Simulation summary

We ran HSE on Ag<sub>5</sub>Cu<sub>3</sub> [I4mm, #107] (remark: doubtful: it includes the strain energy of another functional's geometry) and found that its formation energy from the elements is 0.1 eV per atom. We ran r2SCAN+SOC on Mg4IrCu [P4/mmm] (remark: doubtful: it includes the strain energy of another functional's geometry) and found that its formation energy from the elements is -0.2 eV per atom. When AlCu<sub>2</sub>Ta [P4mm, #99] is calculated with SevenNet-l3i5 (machine-learned potential), the formation energy from the elements is -0.1 eV per atom. When PtTi<sub>4</sub>Zn [P4/mmm, #123] is calculated with DFT-LDA (remark: doubtful: it includes the strain energy of another functional's geometry), the formation energy from the elements is -0.4 eV per atom. When Ag<sub>3</sub>AuCr<sub>2</sub>Pd<sub>2</sub> [Fmmm, #69] is calculated with GGA-PBEsol, the formation energy from the elements is 0.1 eV per atom. When B<sub>4</sub>Hf<sub>5</sub>Nb [P4/m, #83] is calculated with HSE, the formation energy from the elements is -0.5 eV per atom. We ran r²SCAN on a 2D sheet of HfS<sub>2</sub>Te<sub>2</sub>V [P2/m, #10] (1 ML) (remark: doubtful: it includes the strain energy of another functional's geometry) and found that its formation energy from the elements is -1.0 eV per atom. We ran r2SCAN+SOC on Hf<sub>2</sub>Te<sub>3</sub> [P2<sub>1</sub>/m, #11] (remark: doubtful: it includes the strain energy of another functional's geometry) and found that its formation energy from the elements is -0.9 eV per atom.